Calculations on an interstitial O₂ molecule in amorphous In-Ga-Zn oxide (In:Ga:Zn = 10:1:1) (site: beside a void, form at q = 0: triplet O₂, metal bonds: none on either O) with r²SCAN (remark: a learned potential made the glass; not checked against measurements, and a related check on crystals missed; one site in one model; includes a lasting rearrangement of the glass) yield a (0/2-) thermodynamic transition level below the conduction band edge of -0.03 eV and a (-/2-) thermodynamic transition level below the conduction band edge of -0.24 eV.
Calculations on the band of the rock of CH2 bonded to C and N (mixed with the rock of CH3 bonded to C; rock of CH3 bonded to N; the higher in wavenumber of 2 such; one mode per cell) at the reacting site after the step O-H* + Hf(NEtMe)4 → O-Hf(NEtMe)3* + HNEtMe on amorphous SiO₂ surface with 4.1 OH groups per nm² (1.5 nm² supercell) with r2SCAN+rVV10 (remark: such values missed their lab check in r2SCAN+rVV10; one small patch, and a learned potential made the glass; the product may have lower forms) yield a harmonic vibrational frequency of 1159 1/cm.
With HSE06, we obtain for a C atom occupying a N lattice site (C_{N}) in β-Si₃N₄ (charge 0, spin 1/2, on the N site with 3 Si at a mean 1.73 Å, about C3h symmetry, nucleus: N with 3 Si at 1.73 Å, 5.79 Å from the atom with the most spin, mean of 2 alike) a ¹⁴N Fermi contact hyperfine constant of 0.29 MHz, a dipolar hyperfine coupling T of ¹⁴N (A∥ = A_iso + 2T) of 0.20 MHz, a ¹⁴N nuclear quadrupole coupling constant of -2.29 MHz, an asymmetry parameter η of 0.00, a spin density integrated over the atom's Voronoi cell of 0.003 electrons and a l = 1 component of the spin population in the atom's PAW sphere of 0.002 electrons.
Calculations on NiAl (Pm3̄m) ([100] tensile test at a constant confining pressure of 4 GPa, other stresses relaxed, stress and strain measured from the hydrostatically compressed state) with RPBE (remark: not checked against measurements; in r2SCAN an instability sets in before the peak) yield a tensile σ_ideal (first true-stress peak) of 40.4 GPa and a critical engineering strain εc at peak tensile stress of 60 %.
With LAK on r2SCAN geometries, we obtain for an O atom (bonded to 3 Ga; 3.86 Å from the defect) (the higher in coupling of 2 such) at interstitial H (charge -1; as H on metal; nearest metals Ga at 1.5 Å, In at 3.0 Å, In at 3.0 Å, Ga at 3.1 Å and Ga at 3.2 Å) in amorphous In-Ga-O with In:Ga = 1:2 (remark: such values missed their lab check; a learned potential made the glass; usually not the lowest form at this charge) an oxygen-17 quadrupolar coupling C_Q of 3.88 MHz.
Calculations on F on C's site in 4H-SiC (P63mc) (on the quasi-cubic site of C, net spin 1 μB at charge +2 and 0 μB at charge +1) with HSE06 (remark: one charge is never the lowest (negative U); such values missed their lab check) yield a PL band width W(0 K) for electron capture by the +2 state of 0.31 eV.
Calculations on the reaction PO* → O* + P* on Co(0001) with RPBE//rev-vdW-DF2 yield a forward barrier Ea,fwd, referenced to the adsorbed reactant of 0.91 eV.
With LAK on r2SCAN geometries, we obtain for a Ga atom (bonded to 4 O at 1.82 to 1.86 Å) (the higher in coupling of 2 such) in non-crystalline In–Ga–Zn oxide with [In]:[Ga]:[Zn] = 1:3:2 (pristine structure from quench run 2) (remark: such values missed their lab check; a learned potential made the glass; the sign means little, as η is near 1) a ⁷¹Ga quadrupolar coupling constant C_Q of 13.2 MHz.
Calculations on gaseous SnF4(OH2) (name: aquatetrafluorotin) with PBE0-D3(BJ)//ωB97X-D3(BJ) (remark: not checked against measurements) yield a vertical ionisation energy (VIE) of 13.43 eV, an electron affinity (vertical) of 0.89 eV, an adiabatic electron affinity (AEA) with the anion as a loose complex of fragments of 2.30 eV and a VDE of the anionic complex of weakly interacting fragments of 4.52 eV.
Calculations on InGaZnO₄:Ta (R3m, 25% substitution on the In site, [Ta] = 3.1×10²¹ cm⁻³) (periodically doped crystal, Ga and Zn segregated by layer, neutral dopants, cell held at the pristine r2SCAN size and shape, no spin-orbit interaction) with LAK on r2SCAN geometries (remark: not checked against measurements) yield a dopant-induced energy shift of the lowest level arising from conduction-band-edge splitting in the majority-spin channel of -0.010 eV, a majority-spin spectral weight of the lowest CBM sublevel of 89 %, a dopant-induced energy shift of the second-lowest level arising from conduction-band-edge splitting in the majority-spin channel of 0.980 eV and a spectral weight of the second-lowest level into which the conduction band edge splits (majority spin) of 9 %.
Calculations on the removal of one surface atom as NH3(g) on AlN(10-10), with one OH on each top Al and one H on each top N, after adsorbing 6.5 HF per nm² (surface unit cell of 0.93 nm²) with HSE06//r2SCAN+rVV10 (remark: not checked against measurements; a rebuilt layer, which a real surface needn't reach; an upper bound; the starting surface has a lower form) yield an energy of removal at the most favourable site found, using surface ligands where any are needed of 0.33 eV.
With LAK on r2SCAN geometries, we obtain for an O atom (neighbours Ga at 1.82 Å (which has 4 O), Zn at 2.00 Å (4 O), Zn at 2.09 Å (5 O), Ga at 2.14 Å (5 O); 3.15 Å from the defect) at an O vacancy holding two H (charge 0; as two H on metals; the missing O was bonded to 2 Ga and 1 Zn; nearest metals Ga at 1.8 Å, Zn at 2.0 Å, Zn at 2.5 Å, Zn at 2.6 Å and Zn at 3.5 Å) in amorphous Ga-Zn-O with Ga:Zn = 1:2 (remark: such values missed their lab check; a learned potential made the glass; includes a lasting rearrangement of the glass) an oxygen-17 quadrupolar coupling C_Q of -2.84 MHz and an electric field gradient asymmetry parameter of 0.20.
With PBEsol on r2SCAN geometries, we obtain for random-alloy hcp Ru₀.₆₆₇Rh₀.₃₃₃ with its (0001) plane slipped by half of 1/3[11̄00] (no solute redistribution) (remark: not checked against measurements) a γ_GSF of 818 mJ/m².
Calculations on the gas-phase dissociation Mo(C2Me2)(CO)4⁺ → Mo(CO)4 + MeC≡CMe⁺ (C2Me2: 2-butyne) with ωB97M-V//ωB97X-D3(BJ) (remark: not checked against measurements) yield a dissociation energy (T = 0 K) of 3.90 eV.
Calculations on an O atom (bonded to 4 Zn at 1.91 to 2.03 Å) in amorphous In-Zn-O with In:Zn = 1:1 (pristine structure from quench run 1) with LAK on r2SCAN geometries (remark: such values missed their lab check; a learned potential made the glass) yield an oxygen-17 quadrupolar coupling C_Q of 1.11 MHz.
With r2SCAN+rVV10 + SOC, we obtain for Cl on Se's site in free-standing monolayer SnSe (puckered) (remark: a shallow level, mostly set by the cell's size; depends on the cell's size; one charge is never the lowest in HSE06 (negative U); such values missed their lab check) a (+/0) thermodynamic transition level above the valence band edge of 1.09 eV, a (+/0) thermodynamic transition level below the conduction band edge of 0.21 eV and a vacuum-referenced (+1/0) charge transition level of -3.56 eV.